{"compound": "rhombohedral PbWF6", "space_group": "R-3, #148", "method": "DFT (PBEsol)", "lowest optical phonon at the zone centre (negative if imaginary) [cm⁻¹]": 69.32}
{"compound": "orthorhombic Mg3La2Cu", "space_group": "Pmm2, #25", "method": "PET-OMAD-S (machine-learned potential)", "volume [Å³ per atom]": 24.8}
{"compound": "Hf4ZrS6Se4", "space_group": "P3m1", "method": "optB88-vdW", "remark": "doubtful: it includes the strain energy of another functional's geometry", "formation energy [eV per atom]": -1.63}
{"compound": "rhombohedral InSiTe3", "space_group": "R-3, #148", "method": "r2SCAN+rVV10", "remark": "doubtful: it includes the strain energy of another functional's geometry", "formation energy [eV per atom]": -0.29}
{"compound": "BaAg2F8", "space_group": "I422", "method": "MS0", "remark": "doubtful", "hole mass (harmonic mean over directions) [m_e]": 3.420}
{"compound": "Cs3AgTe", "space_group": "P63/m", "method": "HSE06 hybrid DFT", "remark": "without LO-TO splitting", "highest zone-center phonon frequency [cm⁻¹]": 131}
{"compound": "triclinic NaAuCdSiS2Se2", "space_group": "P1, #1", "method": "PET-MAD-S 1.6 (machine-learned potential)", "remark": "without LO-TO splitting", "highest zone-center phonon frequency [cm⁻¹]": 536}
{"compound": "monoclinic Sc2Mn2RuSn", "space_group": "C2/m, #12", "method": "PET-OMat-S (machine-learned potential)", "highest zone-centre vibration of the computed cell [cm⁻¹]": 242.3, "energy of mixing from Sc2Ru3Sn and Sc2Mn3Sn in the P-3m1 structure [meV/atom]": -24.32}
{"compound": "rhombohedral ZrSe2 (zirconium diselenide)", "space_group": "R-3m, #166", "method": "r2SCAN+D3(BJ)", "remark": "without LO-TO splitting", "highest zone-center phonon frequency [cm⁻¹]": 265}
{"compound": "tetragonal BaMg2Bi2", "space_group": "I4/mmm, #139", "method": "r2SCAN meta-GGA", "mean electron effective mass [electron masses]": 0.28}
{"compound": "gray antimony (Sb)", "system": "(10-10) in-plane biaxial strain of -3%", "method": "HSE12s", "computed band gap [eV]": 0.00, "experimental value": "unstrained Sb (amorphous): band gap 0.1 eV"}
{"compound": "trigonal Nb2TiSiC4", "space_group": "P3m1, #156", "system": "under +4.5% shear between [1-100] and [0001]", "method": "PET-OMat-S (machine-learned potential)", "energy relative to the unstrained cell [meV/atom]": 4.207, "shear stress [GPa]": 2.241}
{"compound": "orthorhombic Mg5ZrPd3Zn3", "space_group": "Imm2, #44", "method": "HSE06 hybrid DFT", "computed band gap [eV]": 0.00}
{"compound": "monoclinic CaPd3ZnAl", "space_group": "P2/m, #10", "method": "optB88-vdW", "computed band gap [eV]": 0.00}
{"compound": "monoclinic LaHS2", "space_group": "P21/m, #11", "system": "under uniaxial strain of -2% in the [100] direction", "method": "HSE06 hybrid DFT", "longest distance from H to its first shell of neighbours [Å]": 1.341, "mean transverse strain [%]": 0.744}
{"compound": "tetragonal CsKCa2P2", "space_group": "P4mm, #99", "method": "HSE06 hybrid DFT", "computed smallest direct gap [eV]": 2.451}
{"compound": "cubic Co3MgC", "space_group": "Pm-3m, #221", "system": "at the lattice parameters of Co3ZnC", "method": "DFT (PBEsol)", "density of states within about 0.2 eV of the Fermi level [states/eV per atom]": 0.698, "spin polarisation near the Fermi level [%]": -42.10, "largest spin moment on one atom [μB]": 0.362}
{"compound": "frankdicksonite (barium fluoride)", "system": "initial structure: fluorite", "method": "BLYP", "formation energy [eV per atom]": -4.06, "experimental value": "formation enthalpy -1207.1 kJ/mol, or -4.1703 eV/atom (298 K)"}
{"compound": "WO3", "space_group": "P-421m", "method": "r2SCAN meta-GGA", "lowest optical phonon at the zone centre (negative if imaginary) [cm⁻¹]": -54.87}
{"compound": "K4Pd2S3O3", "space_group": "Cm", "method": "SevenNet-l3i5 (machine-learned potential)", "bulk modulus [GPa]": 40}
{"compound": "tetragonal BaZnGe3", "space_group": "I4mm, #107", "method": "MACE-MPA-0 (machine-learned potential)", "bulk modulus [GPa]": 52}
{"compound": "tetragonal LiBaAs", "space_group": "P4/nmm, #129", "method": "SevenNet-l3i5 (machine-learned potential)", "elastic constant C44 [GPa]": 12.79, "Poisson's ratio (Hill average)": 0.251, "longitudinal speed of sound in a polycrystal [km/s]": 3.205, "transverse speed of sound in a polycrystal [km/s]": 1.848, "elastic Debye temperature [K]": 203.3}
{"compound": "monoclinic SrOBr", "space_group": "C2/m, #12", "method": "DFT-LDA", "remark": "doubtful: it relaxed to a cell whose proportions differ from the given one's by over 8%", "lowest optical phonon at the zone centre (negative if imaginary) [cm⁻¹]": 62.73}
{"compound": "triclinic SnPb2O4", "space_group": "P1, #1", "method": "PBE0", "computed band gap [eV]": 3.58}
{"compound": "hexagonal GdIr3Pt2", "space_group": "P6/mmm, #191", "method": "DFT (PBEsol)", "lowest optical phonon at the zone centre (negative if imaginary) [cm⁻¹]": 12.07}
{"compound": "tetragonal Rb2PoI6", "space_group": "I4/m, #87", "method": "r2SCAN meta-GGA", "volume [Å³ per atom]": 46.1}
{"compound": "tetragonal MgHgS2", "space_group": "P-4m2, #115", "system": "under uniaxial strain of -3% in the [100] direction", "method": "WC", "energy relative to the unstrained cell [meV/atom]": 3.351, "uniaxial stress, positive in tension [GPa]": -1.439}
{"compound": "K2SrSnTe4", "space_group": "I-42m", "system": "-1.5% uniaxial strain along [100]", "method": "DFT (PBEsol)", "volume [Å³ per atom]": 34.6}
{"compound": "cubic W3Nb", "space_group": "Pm-3n, #223", "method": "HSE12s", "remark": "doubtful", "density of states within about 0.2 eV of the Fermi level [states/eV per atom]": 0.642}
{"compound": "monoclinic K3TlIn2I6", "space_group": "Cm, #8", "method": "WC", "volume [Å³ per atom]": 41.2}
{"compound": "monoclinic BaCaNi", "space_group": "P21/m, #11", "method": "HISS", "lowest optical phonon at the zone centre (negative if imaginary) [cm⁻¹]": 49.98}
{"compound": "Mg2PbSiP4", "space_group": "I-4", "method": "MACE-MPA-0 (machine-learned potential)", "lowest optical phonon at the zone centre (negative if imaginary) [cm⁻¹]": 83.18}